First-principles data

Q: What does ωB97X-D3(BJ) give for gaseous AlCl(NH3) (name: amminechloroaluminium)?
A: The Hirshfeld charge on Al is 0.09 e, the Hirshfeld charge on Cl is -0.33 e and the net charge on the ammine ligand from Hirshfeld population analysis is 0.24 e.

Q: What does ωB97X-D3(BJ) give for gaseous AlMeBr2⁺ (doublet, cation of: dibromo(methyl)aluminium)?
A: The Hirshfeld charge on Al is 0.67 e, the net Hirshfeld charge on the Me ligand is 0.01 e, the charge on each bromine atom by Hirshfeld partitioning is 0.16 e, the Hirshfeld spin density on Al is 0.01, the CH3 spin population (Hirshfeld) is 0.00 and the Hirshfeld spin density on each bromine atom is 0.49.

Q: What does ωB97X-D3(BJ) give for gaseous AlMe2(acac)⁻ (doublet, anion of: (acetylacetonato)dimethylaluminium)?
A: The Hirshfeld charge on Al is 0.52 e, the stockholder (Hirshfeld) charge on each methyl ligand is -0.32 e, the sum of Hirshfeld atomic charges over the acetylacetonate ligand is -0.88 e, the Hirshfeld spin density on Al is 0.02, the Hirshfeld spin density on each methyl ligand is 0 and the Hirshfeld spin population on the acetylacetonato ligand is 0.97.

Task: estimate the ωB97X-D3(BJ) result for gaseous AlMe2(NH3)⁻ (singlet, anion of: amminedimethylaluminium).
Answer: Hirshfeld charge on Al -0.31 e, stockholder (Hirshfeld) charge on each methyl ligand -0.41 e and net charge on the ammine ligand from Hirshfeld population analysis 0.12 e

Task: estimate the ωB97X-D3(BJ) result for gaseous AlMeEt (name: ethyl(methyl)aluminium).
Answer: Hirshfeld charge on Al 0.39 e, net Hirshfeld charge on the Me ligand -0.19 e, q_Hirshfeld(Et) -0.19 e, Hirshfeld spin density on Al 0.76, CH3 spin population (Hirshfeld) 0.11 and spin population (Hirshfeld) of the ethyl fragment 0.13

Task: estimate the ωB97X-D3(BJ) result for gaseous AlMe2(NHtBu)⁺ (doublet, cation of: (tert-butylamido)dimethylaluminium).
Answer: Hirshfeld charge on Al 0.65 e, stockholder (Hirshfeld) charge on each methyl ligand -0.09 e, Hirshfeld charge on the tert-butylamido ligand 0.54 e, Hirshfeld spin density on Al 0.03, Hirshfeld spin density on each methyl ligand 0.03 and Hirshfeld spin population on the tert-butylamido ligand 0.92

Task: estimate the ωB97X-D3(BJ) result for gaseous AlCl(NEtMe)⁻ (singlet, anion of: chloro(ethylmethylamido)aluminium).
Answer: Hirshfeld charge on Al -0.14 e, Hirshfeld charge on Cl -0.41 e and Hirshfeld charge on the NEtMe ligand -0.45 e

Task: estimate the ωB97X-D3(BJ) result for gaseous AlCl2(NMe3)⁻ (singlet, anion of: dichloro(trimethylamine)aluminium).
Answer: Hirshfeld charge on Al -0.13 e, charge on each chlorine atom by Hirshfeld partitioning -0.41 e and Hirshfeld charge on the trimethylamine ligand -0.05 e

Task: estimate the ωB97X-D3(BJ) result for gaseous AlMe3(NCMe)⁺ (doublet, cation of: (acetonitrile)trimethylaluminium).
Answer: Hirshfeld charge on Al 0.57 e, lowest net Hirshfeld charge of an individual CH₃ ligand -0.11 e, highest signed partial charge on one Me ligand (Hirshfeld partitioning) 0.25 e, Hirshfeld charge on the acetonitrile ligand 0.40 e, Hirshfeld spin density on Al 0.12 and lowest methyl ligand spin population (Hirshfeld) 0.05

Q: What does ωB97X-D3(BJ) give for gaseous AlF3(C2H4) (name: (ethylene)trifluoroaluminium)?
A: The Hirshfeld charge on Al is 0.64 e, the charge on each fluorine atom by Hirshfeld partitioning is -0.30 e and the Hirshfeld charge of the ethene ligand is 0.27 e.

Q: What does ωB97X-D3(BJ) give for gaseous Al(vinyl)2⁺ (singlet, cation of: divinylaluminium)?
A: The Hirshfeld charge on Al is 0.92 e and the Hirshfeld charge on each vinyl ligand is 0.04 e.

Task: estimate the ωB97X-D3(BJ) result for gaseous AlMe2I⁺ (doublet, cation of: iododimethylaluminium).
Answer: Hirshfeld charge on Al 0.66 e, stockholder (Hirshfeld) charge on each methyl ligand -0.06 e, Hirshfeld charge on I 0.45 e, Hirshfeld spin density on Al 0.02, Hirshfeld spin density on each methyl ligand 0.03 and Hirshfeld spin density on I 0.93